{"formula": "CH₃ on Ir(111) with 13.6 preadsorbed F atoms per nm²", "case": "supercell area of 1.03 nm²", "xc": "rev-vdW-DF2", "d_min(C–Ir), adsorbate C to surface Ir [Å]": 2.10, "adsorbate C–H bond length [Å]": 1.10}